Compound; Case; Theory; Remark; Result
amorphous InGaZnO4 of low density (5.24 g/cm³); "Ga atom (with a share of the trapped electrons; neighbours O at 1.86, 1.88 and 1.90 Å; nearest metal In at 2.64 Å; 2.19 Å from the defect) at an O vacancy holding one H (charge -1; as H on metal; the missing O was bonded to 2 Ga and 1 Zn; nearest metals Ga at 2.0 Å, Ga at 2.2 Å, In at 2.6 Å, Zn at 2.6 Å and Ga at 3.3 Å)"; HSE06 on r²SCAN geometries; "such values missed their lab check; a learned potential made the glass; it may ionize in a larger cell; metals trap two of the electrons, and in HSE06 such forms are almost never as stable as charge +1"; "quadrupole coupling C_Q of ⁷¹Ga 22.9 MHz; field-gradient asymmetry η 0.75"
W (110), bare; "reaction HfCp(NMe2)3 → C11H22HfN3* + H* (by C-H scission; HfCp(NMe2)3 = (cyclopentadienyl)tris(dimethylamido)hafnium) at a full inhibitor layer of iodoethane (bound by EtI → C2H4* + I* + ½ H2; 2.7 per nm²), less one molecule per cell,, 1.48 nm² cell"; r²SCAN+rVV10; "not checked against measurements; the inhibitors move aside, over an unknown barrier; the reference layer relaxed to a lower form"; reaction energy (from the separated reactants to the adsorbed products) -2.02 eV
the gas-phase dissociative electron attachment e⁻ + Hdmae → NMe2⁻ + CH2CH2OH; parent molecule: 2-dimethylaminoethanol; CCSD(T)//ωB97X-D3(BJ); not checked against measurements; thermochemical threshold energy at 0 K 2.93 eV
AlN(0001) with 0.75 ML NH2 + 0.25 ML NH3 on the surface Al atoms; reaction N-H* + hexyne → N-(hexyne·H)* (hexyne = 3-hexyne), 1.00 nm² cell; r²SCAN+rVV10; "not checked against measurements; the polar slab has an unscreened field"; reaction energy (from the separated reactants to the adsorbed products, with the surface annealed) -0.37 eV
the second transition state in the aqueous cleavage of the Si-N bond of Si(NH2)3-N(SiH3)2 (a cluster model of silicon nitride) by two HF; "3 further explicit waters, etchant at 1 mol/L, its parts already together, associative path; at this point: 2 H transfers"; B3LYP-D4/C-PCM; -; "Si-N distance (bond to the leaving group) 1.755 Å; magnitude of the imaginary frequency 975 cm-1"
cubic In2O3; N_i, charge 0, C1 symmetry, local vibrational mode: the highest of 3, mainly a stretch of O-N; RPBE at r²SCAN's lattice; its lab check passed, but had no case like this; harmonic wavenumber 1130 cm-1
the gas-phase dissociative ionization e⁻ + W(CO)2(PH3) → W(CO)(PH3)⁺ + CO + 2 e⁻; -; ωB97M-V//ωB97X-D3(BJ); "not checked against measurements; unsure, as CCSD(T) disagrees"; thermochemical threshold energy at 0 K 8.60 eV
the gas-phase dissociative electron attachment e⁻ + ZrO(OH)2 → Zr(OH)2⁻ + O; -; CCSD(T)//ωB97X-D3(BJ); not checked against measurements; thermochemical threshold energy at 0 K 6.87 eV
gas-phase reaction Y(NEtMe)3 → YH(NEtMe)2 + MeN=CHMe; -; ωB97M-V//PBE0-D3(BJ); not checked against measurements; "reaction enthalpy at 298 K 171.4 kJ/mol; Gibbs energy of reaction at 298 K and 1 bar 113 kJ/mol; Gibbs energy of reaction at 500 K and 1 bar 70 kJ/mol; Gibbs energy of reaction at 700 K and 1 bar 27 kJ/mol"
CCHC* on C-precovered Rh(111), 4.0 C nm⁻²; 1.01 nm² cell; r²SCAN+rVV10//rev-vdW-DF2; "the same calculation in rev-vdW-DF2 missed its lab check on clean surfaces; the layer rearranges into a higher form than its reference, and a lower one may exist; the slab's lower magnetic state isn't used"; "formation energy (against CH4(g) and H2(g)) 4.78 eV; change in adsorption energy from the clean surface (positive if weaker) 0.63 eV"
(Ca, Zr)-codoped w-Al0.75Sc0.25N with Ca on 2.08% and Zr on 2.08% of cation sites; stress-free, one quasi-random Al34Sc12ZrCaN48 cell, single domain; DFT-HSE06; the same calculation in r2SCAN+rVV10 missed its lab check; "piezoelectric constant d33 15.6 pm/V; piezoelectric constant d31 -5.8 pm/V; piezoelectric constant d15 -2.8 pm/V; piezoelectric constant d33,f of a clamped film (along c) 9.35 pm/V"
gas-phase reaction Mo(NEtMe)4 → Mo(NHMe)(NEtMe)3 + C2H4; -; PBE0-D3(BJ); not checked against measurements; "reaction enthalpy at 298 K 102.2 kJ/mol; reaction entropy at 298 K and 1 bar 182 J/(mol K)"
polar Pca2₁ HfO2 with cation-site fractions of 3.12% Al and 3.12% Nb; stress-free, one quasi-random Hf30AlNbO64 cell; DFT (LDA); -; "mean static permittivity (at fixed strain) 21.8; static permittivity along the long axis a (at fixed strain) 19.3; static permittivity along b (at fixed strain) 24.0; static permittivity along the polar axis c (at fixed strain) 21.9"
Mo (110), bare; "reaction MoOF4 → MoOF3* + F* at a full inhibitor layer of acetylacetone (enol) (bound by Hacac → C5H7O2* + ½ H2; 3.3 per nm²), 1.54 nm² cell"; optB88-vdW//r²SCAN+rVV10; "not checked against measurements; other bonds change too"; reaction energy (from the separated reactants to the adsorbed products) -0.71 eV
Si; Fe_Si, in its lowest form at each charge; DFT-HSE06; a charge isn't stable at this strain; change in formation energy at +2% biaxial strain in the (001) plane in the most favourable orientation (charge +1, Fermi level at the valence band top) 18 meV
gaseous PCl2I; -; PBE0-D3(BJ); -; "dipole moment 0.39 D; HOMO energy -7.76 eV; theoretical HOMO-LUMO gap 5.45 eV; zero-point energy 11.1 kJ/mol; standard entropy at 298 K 342 J/(mol K); harmonic wavenumber of the strongest infrared band 505 cm-1"